Q: What does r2SCAN+rVV10 give for a freestanding (111)-oriented film of cubic ZrO₂ (P4̄3m, 5 cation layers thick) (H₂O coverage of 2 per 45 Å² on each side) (remark: not checked against measurements; the film left that phase as it relaxed, and what it became depends on the search; sensitive to the arrangement of H)?
A: The magnitude of the vacuum-level offset between the two faces is 0.23 eV.

Task: estimate the PBEsol on r2SCAN+rVV10 geometries result for a free-standing (100) film of 6 cation layers cut from antipolar orthorhombic (Pbca) HfO2 (indexed on a 10.0 × 5.2 × 5.0 Å cell, with 2 × (O replaced by NH) on each face per 26 Å² cell) (remark: not checked against measurements; sensitive to the arrangement of H).
Answer: magnitude of the vacuum-level offset between the two faces 0.00 eV